| compound | case | theory | remark | result |
|---|---|---|---|---|
| hydrogen-terminated silicon (111) with one Si-H bond per top-layer atom | etch step (*Si)2Si(OH)2 + H2O(g) → (*Si)Si(OH)3 + *SiH (H2O breaking the Si-Si back bond; once the site has reacted with 1 H2O), 1.15 nm² supercell | rev-vdW-DF2//r²SCAN+rVV10 | not checked against measurements | binding energy of the reactant to the surface (negative if bound) -0.46 eV; ΔE_rxn from isolated reactants to product -0.61 eV; reaction energy from separated reactants to product at the most favorable site found -0.66 eV |
| α-cristobalite SiO₂(101) terminated by 4.9 non-geminal single silanol groups per nm² | reaction O-SiPh(OMe)2* + H2O → O-Si(OH)(OMe)2* + C6H6 (co-reactant's ligand exchange; following O-H* + SiPh(OMe)3 → O-SiPh(OMe)2* + MeOH; the grafted Si is bonded to one O of the surface), surface cell area 1.63 nm² | ωB97M-V//r²SCAN+rVV10 | not checked against measurements | binding energy before reaction (negative if bound) -0.72 eV; reaction energy from separated reactants to separated products -0.81 eV; reaction energy at the most stable site found, from separated reactants to separated products -1.04 eV; energy of the adsorbed products relative to the separated reactants, before desorption -1.20 eV; energy cost of desorbing the gaseous product from the surface 0.39 eV |